Computed values

Formula; Space group; Functional; E_form [eV atom⁻¹]
Ga8O11; P21/m; r2SCAN; -1.99
monoclinic MnNa2O4Si; #7; r2SCAN; -2.40
rhombohedral GaMn2Pd4Sb; #166; r2SCAN; -0.51
Ba2NiRhO6; R-3m; r2SCAN+U; -1.90
orthorhombic B4CaCdIr4; #22; r2SCAN; -0.53
tetragonal C2Ca4La; #139; r2SCAN; -0.12
monoclinic Ca3CoMn2Si3; #12; r2SCAN; -0.46
rhombohedral Cl9Cs3Mo2; #160; r2SCAN+U+rVV10; -1.82